Simulation summary

We ran PBEsol on Ca4Ti4O11 (Pm) and found that its electronic DOS in a window of about ±0.4 eV centered on the Fermi energy is 0.312 states/eV per atom, its near-E_F spin polarization is -1.57 % and its maximum site-projected spin moment is 0.040 μB.
When C substituting for N in Hf3AuN (R-3m) (1 in 7) is calculated with r2SCAN, the electronic DOS in a window of about ±0.4 eV centered on the Fermi energy is 0.492 states/eV per atom.
When Ru replacing Al (next to 6 Al and 6 Co) in Co2Al5 (P63/mmc) (1 of 20 replaced) is calculated with r2SCAN+rVV10, the electronic DOS in a window of about ±0.4 eV centered on the Fermi energy is 0.455 states/eV per atom.
When I substituting for S (next to 3 Nb) in NbMoS2Se2 (Imm2) (12.5% I) is calculated with MS0, the electronic DOS in a window of about ±0.4 eV centered on the Fermi energy is 0.275 states/eV per atom.
We ran OFR2 on Fe replacing Co (site 1 of 3) in Co2Pt3Ni (P4/mmm) (Fe doping level: 25%) and found that its electronic DOS in a window of about ±0.4 eV centered on the Fermi energy is 1.124 states/eV per atom, its near-E_F spin polarization is -40.52 %, its total magnetization of the cell is 11.8 μB and its maximum site-projected spin moment is 2.975 μB.
When AgZn4 (C2/m) is calculated with PBEsol, the electronic DOS in a window of about ±0.4 eV centered on the Fermi energy is 0.280 states/eV per atom.
We ran r2SCAN on neutral Zr on the Pd site (site 1 of 4) in YZr2Pd9 (P4/mmm) (24-atom simulation cell) and found that its electronic DOS in a window of about ±0.4 eV centered on the Fermi energy is 0.413 states/eV per atom.
When Al replacing Hf (10-fold site) in Hf3Te2 (I4/mmm) (Al doping level: 6.67%) is calculated with TASK, the electronic DOS in a window of about ±0.4 eV centered on the Fermi energy is 0.439 states/eV per atom.
We ran optB86b-vdW on ZrTa2MoS8 (Pmm2) (remark: doubtful: a missing or small moment may come from starting with too little spin, or none) and found that its electronic DOS in a window of about ±0.4 eV centered on the Fermi energy is 0.515 states/eV per atom and its maximum site-projected spin moment is 0.000 μB.
We ran LDA on Pd3PtSe8 (R-3) and found that its electronic DOS in a window of about ±0.4 eV centered on the Fermi energy is 0.564 states/eV per atom.
We ran r2SCAN+rVV10 on RuCo2CuAl4 (C2/m) and found that its electronic DOS in a window of about ±0.4 eV centered on the Fermi energy is 0.348 states/eV per atom.
We ran LDA on Sn substituting for Bi in BiTeSe4 (P-1) (1 in 6) and found that its electronic DOS in a window of about ±0.4 eV centered on the Fermi energy is 0.500 states/eV per atom.
When Sn replacing Ta in a sheet of PtTa2Se6 (1 of 6 replaced) is calculated with HSE06, the electronic DOS in a window of about ±0.4 eV centered on the Fermi energy is 0.148 states/eV per atom.
When Zr replacing Sc in ScNb2Al (P4/mmm) (1 of 8 replaced) is calculated with BEEF-vdW, the electronic DOS in a window of about ±0.4 eV centered on the Fermi energy is 0.905 states/eV per atom.
We ran r2SCAN+rVV10 on a neutral interstitial H atom in SrZrCu10 (Pmmm) (24-atom simulation cell) and found that its electronic DOS in a window of about ±0.4 eV centered on the Fermi energy is 0.468 states/eV per atom.
When Bi replacing W (site 3 of 3) in HfW3N2 (P4mm) (Bi doping level: 16.7%) is calculated with HSE06, the electronic DOS in a window of about ±0.4 eV centered on the Fermi energy is 0.287 states/eV per atom.
When Ga substituting for In (site 1 of 2) in In4BSb5 (Cm) (1 in 12) is calculated with PBEsol, the electronic DOS in a window of about ±0.4 eV centered on the Fermi energy is 0.084 states/eV per atom.
We ran BEEF-vdW on CaAuBi2 (P4/nmm) and found that its electronic DOS in a window of about ±0.4 eV centered on the Fermi energy is 0.541 states/eV per atom.
When TaPd6Bi (P4/mmm) is calculated with r2SCAN+SOC, the electronic DOS in a window of about ±0.4 eV centered on the Fermi energy is 0.484 states/eV per atom.
We ran PBEsol on neutral Pd on the Pt site (site 5 of 5) in RuPt14Pd (P4/mmm) (32-atom simulation cell) and found that its electronic DOS in a window of about ±0.4 eV centered on the Fermi energy is 1.468 states/eV per atom.
When SrIr6SiAs3 (P-6m2) is calculated with HSE06, the electronic DOS in a window of about ±0.4 eV centered on the Fermi energy is 0.304 states/eV per atom.
We ran r2SCAN-L on tetragonal YC2 and found that its electronic DOS in a window of about ±0.4 eV centered on the Fermi energy is 0.266 states/eV per atom.
When Cd replacing Nb in C15 NbCr2 (1 of 8 replaced) is calculated with r2SCAN, the electronic DOS in a window of about ±0.4 eV centered on the Fermi energy is 0.814 states/eV per atom.
We ran PBEsol+SOC on NdBiSbO4I (I4/mmm) and found that its electronic DOS in a window of about ±0.4 eV centered on the Fermi energy is 0.613 states/eV per atom, its maximum site-projected spin moment is 2.761 μB and its maximum absolute local orbital moment is 1.842 μB.